Relaxed structures from a DFT study of a free-standing 0.7 nm thick (112) film of Al3Hf (I4/mmm); D022 structure, 3 atomic layers

They can include metastable forms, forms that only their symmetry keeps from distorting, and reference structures, such as a clean host or a free molecule. Many lattices were held, and may come from another functional.

A film (9 Al and 3 Hf atoms), relaxed in PBEsol:
12
Lattice="5.2207 0 0 0 5.5423 0 0 0 19.7" pbc="T T F"
Al 2.034 2.771 7.446
Hf 2.269 0 7.545
Al 4.849 1.337 7.533
Al 4.849 4.205 7.533
Al 3.75 0 9.85
Al 1.139 1.344 9.85
Hf 3.75 2.771 9.85
Al 1.139 4.198 9.85
Hf 0.01 0 12.155
Al 2.651 1.337 12.167
Al 2.651 4.205 12.167
Al 0.245 2.771 12.254

A film (9 Al and 3 Hf atoms), relaxed in r2SCAN:
12
Lattice="5.2207 0 0 0 5.5423 0 0 0 19.7" pbc="T T F"
Hf 2.277 0 7.533
Al 4.856 1.331 7.544
Al 2.007 2.771 7.464
Al 4.856 4.211 7.544
Al 3.75 0 9.85
Al 1.139 1.34 9.85
Hf 3.75 2.771 9.85
Al 1.139 4.202 9.85
Hf 0.001 0 12.167
Al 2.643 1.331 12.156
Al 0.272 2.771 12.236
Al 2.643 4.211 12.156
